Simulation summary

When one titanium atom incorporated on the nickel sublattice of NiSi at 1.6 Å below the Ni/Si-terminated (010) face (axis convention b < a < c) is calculated with rev-vdW-DF2 (remark: a host atom moved far off its site), the height of Ti above the clean surface's top atoms is -1.04 Å, the displacement of Ti from the lattice site is 0.64 Å, the distance from Ti to the nearest Si is 2.52 Å, the distance from Ti to the nearest Ni is 2.61 Å, the Bader charge of Ti is 1.15 e and the largest displacement of a host atom is 1.21 Å.
We ran rev-vdW-DF2 on substitutional Ti at a top-layer Si site of the Si-terminated tetragonal MoSi2(112) surface and found that its height of Ti above the clean surface's top atoms is 0.10 Å, its displacement of Ti from the lattice site is 0.20 Å, its distance from Ti to the nearest Mo is 2.53 Å, its distance from Ti to the nearest Si is 2.59 Å, its Bader charge of Ti is 1.07 e and its largest displacement of a host atom is 0.16 Å.
When a single titanium atom substituted into the ruthenium lattice 4.6 Å beneath the (10-10) face is calculated with rev-vdW-DF2, the height of Ti above the clean surface's top atoms is -4.59 Å, the displacement of Ti from the lattice site is 0.00 Å, the distance from Ti to the nearest Ru is 2.66 Å, the Bader charge of Ti is 1.28 e and the largest displacement of a host atom is 0.02 Å.